Compound  Space group  System  Theory  Remark  Result
KLi2Ba3Ag2Po2Te6  #35  -  r2SCAN+rVV10  -  formation energy -1.2 eV per atom
CuGeF6  #2  -  r2SCAN+U  the magnetic order is undecided  largest atomic moment 0.84 μB; magnetisation 0.00 T; lead of parallel spins over the best other order 0.0 meV per magnetic atom
HgTe3  Im-3m  (221) surface  r2SCAN+rVV10  -  surface energy 0.4 J/m²
monoclinic GaAlO3  #12  -  HSE06, of the electrons alone, at long wavelengths  -  birefringence 0.043; refractive index 1.800
Ag2NiGeO4  #10  -  r2SCAN+U  -  density 7.19 g/cm³; energy above competing phases -37 meV/atom
PbTiO3 (111)  #63  -  DFT-r2SCAN  -  surface energy 0.8 J/m²
PdAu3Sb4  P-3m1  -  DFT-r2SCAN  -  density 10.70 g/cm³; energy above competing phases 51 meV/atom; cohesive energy 3.17 eV/atom; states at Fermi level 0.32 per eV per atom
wurtzite-derived ZnSiN2  -  -  DD-RSH-CAM with spin-orbit coupling  -  theoretical excess of the least direct gap over the band gap by DD-RSH-CAM 0.38 eV
Ag3AuSe2  I4132  (110) surface  DFT-r2SCAN  -  surface energy 0.4 J/m²
Cu3GeS4  #121  -  r2SCAN+rVV10  -  density 4.58 g/cm³; energy above competing phases -17 meV/atom; cohesive energy 4.03 eV/atom; states at Fermi level 0.57 per eV per atom
LiMn2Te3  #160  double counting: fixed, bands: r2scan, kelvin: 600, wavelength: 5000  r2SCAN+DMFT at 600 K with no U on the anions and a fixed double counting  -  paramagnet's gap in DMFT's optics 0.0 eV; reflectance at 5000 nm by DMFT 67 %; absorption coefficient at 5000 nm by DMFT 14.1 per μm; weight of the conductivity under 0.5 eV by DMFT, as a share of the bands' 51 %; solar absorptance of a flat surface by DMFT 63 %; daylight transmittance of a metal's 10 nm film by DMFT 44 %
Li3Zr2TiRh3Sn2Ge  I-4m2  -  r2SCAN+rVV10 with the gap of HSE06, with independent particles  -  highest principal refractive index at 1550 nm 4.20